With r²SCAN+rVV10, we obtain for HInSe₂ in Cc, No. 9 a mean electron effective mass of 0.19 m_e.

With r²SCAN+rVV10, we obtain for C₁₉H₁₅NO₅ in P1̄, No. 2 a mean Bader charge (C) of 0.32 e, a mean Bader charge (H) of 0.08 e, a mean Bader charge (O) of -1.19 e and a mean Bader charge (N) of -1.34 e.

With r²SCAN+rVV10, we obtain for FeNbTe2 in Pmna a plasma frequency of 2.01 eV, a rms Fermi velocity of 3.15 ×10⁵ m/s, a resistivity times mean free path of 40.0 ×10⁻¹⁶ Ω m², a lowest plasma frequency of 1.25 eV, a highest plasma frequency of 2.65 eV and a resistivity times mean free path along best axis of 23.9 ×10⁻¹⁶ Ω m².

Calculations on Ag₂GaInSc₄ in R3̄m, No. 166 with DFT (r2SCAN) yield a reflectance (450 nm) of 43 %, a reflectance (550 nm) of 45 %, a reflectance (633 nm) of 48 % and a reflectance (650 nm) of 48 %.